We ran HSE06 on Ge5C3 (space group I-42m, tetragonal) and found that its theoretical min. direct gap is 0.963 eV. When BeCd3Te2Se2 (space group Cmm2, orthorhombic) is calculated with r2SCAN (remark: doubtful), the orientationally averaged effective hole mass (harmonic average) is 0.577 m0. When Y3AlSb4 (space group R3m, rhombohedral) is calculated with SevenNet-0 (machine-learned potential), the V/N is 38 A^3/atom. When Al5As4Sb (space group I-4m2, tetragonal) is calculated with PBEsol, the single-crystal elastic constant C33 is 99.66 GPa, the single-crystal elastic constant C44 is 46.99 GPa, the Poisson's ratio (Voigt–Reuss–Hill average) is 0.270, the calculated Vickers hardness (empirical relation) is 5.550 GPa, the polycrystalline P-wave velocity is 5.510 km/s and the polycrystalline shear wave velocity is 3.092 km/s. We ran r2SCAN on Ti3MoSi2 (space group Fmm2, orthorhombic) (+2% uniaxial deformation along [010], cell otherwise fixed) (remark: without LO-TO splitting) and found that its highest optical phonon frequency at Γ is 453 cm⁻¹. When Sc4Au6CuPd (space group I4mm, tetragonal) is calculated with PBEsol, the bulk modulus K is 137 GPa. When CuGaGe (space group P4/nmm, tetragonal) is calculated with PBEsol, the lowest zone-center optical phonon frequency (negative if imaginary) is 69.86 cm⁻¹, the ab-plane electron-phonon resistivity at 300 K is 13.95 uOhm cm, the 300 K lattice-scattering resistivity along c is 14.86 uOhm cm, the electron-phonon coupling parameter is 0.748 and the electronic MFP λe (T = 300 K) is 7.224 nm. We ran PBE0 on zinc-blende MgSe (space group F-43m) and found that its theoretical energy band gap is 4.3 eV. Experiment gives MgSe (F-43m) a band gap of 4.05 eV (zinc blende, 300 K). We ran HSE06 on full-Heusler MnCo2Ge (-4.5% biaxial strain parallel to (001), zero out-of-plane strain) (remark: without LO-TO splitting) and found that its highest optical phonon frequency at Γ is 325 cm⁻¹. When Ta5Fe (space group P4/mmm, tetragonal) (+2.4% (100) biaxial strain) is calculated with PBEsol+DMFT, the largest paramagnetic-state d-shell local moment at long times is 0.475 μ_B, the largest instantaneous d-shell moment m_inst is 1.837 μ_B and the quasiparticle mass enhancement factor m*/mb is 1.201. We ran HSEsol on Sn2Pb2SSe3 (space group R3m) (remark: doubtful: the gap is so narrow that the bands may be crossed or inverted) and found that its theoretical energy band gap is 0.1 eV. When Hf2Cl4I3Br (space group P1, triclinic) is calculated with GAM (remark: doubtful: it includes the strain energy of another functional's geometry), the excess enthalpy over a mechanical mixture of P2/c HfCl2Br2 and P2/c HfCl2I2 is 0.754 meV/atom. We ran PBEsol on MgY2SnN4 (space group I-42m, tetragonal) and found that its lowest zone-center optical phonon frequency (negative if imaginary) is 159.2 cm⁻¹, its ⟨ε∞⟩ is 6.436, its static refractive index n(0) averaged over directions is 2.537 and its optical anisotropy Δn (ne − no) is 0.018. We ran HSE03 on MgMnNi4Au2N2 (space group I4/mmm, tetragonal) (remark: not the ground state) and found that its theoretical energy band gap is 0.0 eV. We ran LDA on Sc2SSe2 (space group Immm, orthorhombic) and found that its V/N is 21 A^3/atom. When Cd2Pb2STe3 (space group P3m1, trigonal) is calculated with revM11, the theoretical energy band gap is 5.4 eV.